First-principles data

Formula  Symmetry  System  Method  Calculated Eg [eV]
TiNbGe(101̄0) surface  P6̄2m  11.9 Å slab  WC  0.00